Computed values

Task: estimate the HSE06 result for trigonal Ag$_7$Ga$_2$ in P$\bar{3}$m1 (+2% uniaxial strain along [0001]).
Answer: calculated band gap E$_g$ 0.00 eV

Q: What does r2SCAN give for monoclinic In$_2$Ga$_3$P$_4$As in Cm (at 6 GPa)?
A: The calculated band gap E$_g$ is 1.54 eV.

Task: estimate the optB86b-vdW result for trigonal TaNb$_6$WC$_4$ in P3m1 (+1% biaxial strain in the (0001) plane).
Answer: calculated band gap E$_g$ 0.00 eV

Task: estimate the r2SCAN result for SrLaZn2Si2 in P-3m1 (+0.75% biaxial strain in the (0001) plane).
Answer: calculated band gap E$_g$ 0.00 eV

Q: What does rev-vdW-DF2 give for trigonal WMo$_2$S$_5$Te in P3m1 (remark: doubtful: the gap is so narrow that the bands may be crossed or inverted)?
A: The calculated band gap E$_g$ is 0.08 eV.

Q: What does r2SCAN give for monoclinic AgCu$_5$ in P2/m?
A: The calculated band gap E$_g$ is 0.00 eV.

Q: What does PBEsol+DMFT give for Co5Pd2Ni in R3m?
A: The calculated band gap E$_g$ is 0.00 eV.

Q: What does OFR2 give for rhombohedral ordered Mg$_{0.25}$Hg$_{0.75}$Te in R3m?
A: The calculated band gap E$_g$ is 0.00 eV.

Task: estimate the PBEsol result for cubic HfPdCoGa in F$\bar{4}$3m.
Answer: calculated band gap E$_g$ 0.00 eV

Task: estimate the PBEsol+U result for K2ZrF6 in P-62m.
Answer: calculated band gap E$_g$ 6.71 eV

Task: estimate the PBEsol result for trigonal ordered In$_{0.5}$Ga$_{0.5}$P in P3m1 (+1.5% biaxial strain in the (0001) plane).
Answer: calculated band gap E$_g$ 0.48 eV
In experiments on unstrained In0.5Ga0.5P (phase not stated), the band gap is 1.8 eV.

Task: estimate the HSE06 result for tetragonal Ga$_2$AsBi in I$\bar{4}$2d (at 1.5 GPa).
Answer: calculated band gap E$_g$ 0.00 eV